We ran B3LYP-D4/C-PCM with no outer waters on [Mn(C₂H₈N₂)(H₂O)₄]²⁺(aq) (octahedral, sextet, ligand bound by 2 amine N; ligand, in any protonation state: ethylenediamine) and found that its r(Mn–N_amine) is 2.252 Å, its distance from Mn to the nearest coordinated water oxygen is 2.233 Å and its longest Mn–OH2 bond length is 2.253 Å.
We ran ωB97M-V//r²SCAN+rVV10 on the reaction HfBr* + F* + SiBr4(g) → HfBr2* + SiFBr3(g) at a top Hf atom (originally bonded to 6 F) on HfOF₂ (amorphous) (1.39 nm² cell) (remark: not checked against measurements; one site of one small amorphous model) and found that its ΔE_uptake of the ligand is -0.46 eV.
We ran RPBE on the fcc Cu(111)/hcp Ru(0001) junction with 6.8 × 10¹⁴ Cl atoms/cm² at the interface (listed from the bottom up, matched at 13:12 surface cells, strained by up to 1.4%, each crystal's close-packed rows turned from the last one's by 16°) (remark: the same calculation in r2SCAN missed its lab check; an idealized interface; a small or negative work is unsure) and found that its work of separation W_sep at the weakest plane is 0.14 J m⁻².
We ran DFT (LDA) on layered hexagonal (held flat) GaN with Lu on 8.33% of the cation sites (stress-free, one quasi-random Ga44Lu4N48 cell) (remark: not checked against measurements) and found that its energy referenced to the wurtzite polymorph is 408.4 meV per formula unit.
When the isolated neutral Fe–Ni diatomic system (lowest electronic state found, spin-unrestricted) is calculated with scalar-relativistic MP2 (remark: less sure, as one determinant describes the pair poorly; unlike r2SCAN's), the net number of unpaired electrons at 0.5 Å is 4 and the net number of unpaired electrons at 1.8 Å is 6.
When silicon-terminated CoSi₂(100) (C1, CaF2 prototype) carrying one chemisorbed or physisorbed C atom per cell (113 Å² surface cell) is calculated with DFT-r2SCAN (remark: the bare face reconstructs in this cell), the d(Si–C), mean over bonds between added atoms and substrate is 1.94 Å.
When an O atom (neighbours Ga at 1.85 Å (which has 3 O), Ga at 1.85 Å (4 O), Zn at 2.00 Å (4 O); 2.86 Å from the defect) at an O vacancy (charge +1; the missing O was bonded to 1 In, 2 Ga and 1 Zn; nearest metals Ga at 1.8 Å, Zn at 2.3 Å, Ga at 2.4 Å, In at 2.5 Å and Ga at 3.6 Å) in a-In–Ga–Zn–O with cation ratio In:Ga:Zn = 1:2:1 is calculated with DFT-r2SCAN (remark: not checked against measurements; a learned potential made the glass; this form is never the stable one in HSE06), the A_iso(¹⁷O) is -47.5 MHz, the principal ¹⁷O hyperfine coupling constant of smallest magnitude is -34.6 MHz, the intermediate-magnitude principal value of the ¹⁷O hyperfine tensor is -34.7 MHz and the principal value of A(¹⁷O) with the largest magnitude is -73.3 MHz.
When an O atom (neighbours Zn at 1.90 Å (which has 4 O), In at 2.08 Å (4 O), Zn at 2.16 Å (4 O), In at 2.23 Å (5 O); 3.98 Å from the defect) at an O vacancy (charge +2; the missing O was bonded to 3 In and 1 Zn; nearest metals In at 2.4 Å, In at 2.6 Å, Zn at 2.8 Å, In at 3.2 Å and Zn at 3.3 Å) in low-density amorphous InGaZnO₄ (5.24 g/cm³) (1 eV broadening, energy scale calibrated to ZnO's measured peak) is calculated with r²SCAN with half a core hole (remark: such values missed their lab check; a learned potential made the glass; includes a lasting rearrangement of the glass), the photon energy at which the O K-edge absorption cross section first reaches 0.25 Mb is 531.29 eV, the centroid energy of the O K-edge absorption spectrum between 528 and 548 eV is 538.44 eV, the 1st peak energy in O K-XANES (of 4 peaks) is 533.8 eV, the energy of the 2nd of 4 maxima in the oxygen K-edge X-ray absorption spectrum is 536.8 eV, the energy of the 3rd of 4 peaks in the O K-edge XAS spectrum is 539.0 eV and the energy position of peak 4 of 4 in the O K-edge X-ray absorption near-edge structure is 547.3 eV.
When the aqueous conversion of [Ti(OH)3(H2O)3]⁺ (distorted octahedral, singlet) to [Ti(OH)3(H2O)2]⁺ (trigonal bipyramidal, singlet) (balanced by liquid water) is calculated with r²SCAN-D4/SMD//B3LYP-D4 with no outer waters (remark: not checked against measurements), the Gibbs energy change under standard-state conditions at 25 °C is 18.0 kJ/mol.
When a shorted capacitor of polar (Pca21) Hf0.5Zr0.5O2 (001) between Ir(111) electrodes (8 cation planes thick, ordered alloy, fcc Ir strained to fit the film, abrupt single-domain model, polarization counted from cubic fluorite, at the interface that the polarization points away from) is calculated with r²SCAN+rVV10 (remark: not checked against measurements; the electrode is strained by up to 6.7%), the Hf(film)–Ir(electrode) contacts per unit interface area is 12.6 per nm², the minimum distance between Hf in the film and Ir in the electrode is 3.08 Å and the mean separation of film Hf and electrode Ir atoms in contact across the interface is 3.50 Å.
We ran HSE06 on r²SCAN geometries on the 18 In atoms in amorphous In-Zn oxide (In:Zn = 1:3) (defect-free, quenched sample 4) (remark: such values missed their lab check, which had only other elements; a learned potential made the glass) and found that its mean absolute ¹¹⁵In NQCC (C_Q) over all In nuclei is 189 MHz, its mean indium-115 quadrupolar coupling magnitude C_Q for the 9 atoms with 5 oxygen nearest neighbours is 223 MHz and its mean indium-115 quadrupolar coupling magnitude C_Q for the 9 atoms with 6 oxygen nearest neighbours is 155 MHz.
We ran scalar-relativistic r²SCAN on the isolated neutral Xe–La diatomic system (lowest electronic state found, the interaction energy over the bare nuclei's repulsion) (remark: not checked against measurements; r2SCAN's free La atom has a configuration that isn't the lowest in CCSD(T)) and found that its Coulomb screening factor for atoms 2 Å apart is 0.000574, its Coulomb screening factor for atoms 2.2 Å apart is 0.000329, its Coulomb screening factor for atoms 2.4 Å apart is 0.000181, its Coulomb screening factor for atoms 2.6 Å apart is 9.47e-05, its Coulomb screening factor for atoms 2.8 Å apart is 4.7e-05 and its Coulomb screening factor for atoms 3 Å apart is 2.17e-05.